Compound; Symmetry; Functional; E_mix (ref. VAl₃ and VFe₃, both I4/mmm) [meV/atom]
VAlFe2; F222; MACE-MPA-0 (machine-learned potential); -57.18